DFT results

H_i in low-density a-InGaZnO<sub>4</sub> (ρ = 4.75 g/cm³) (mean over sites) was studied in HSE06 (relaxed in HSE06) (remark: a learned potential made the glass; not checked against measurements; in r2SCAN it would probably ionise first at some sites; a larger cell would probably lower r2SCAN's barrier at some sites), where its smallest single-jump barrier for metal-bonded H to form a hydroxyl group, charge state -1 equals 1.22 eV. a V_O filled by one H in amorphous In-Zn-O, In:Zn = 2:1 (mean over 3 sites with 3 In around the site) was studied in HSE06 hybrid DFT (remark: a learned potential made the glass; not checked against measurements; in r2SCAN it would probably ionise first at some sites), where its lowest single-jump barrier, M–H → M′–H, charge +1 equals 1.38 eV.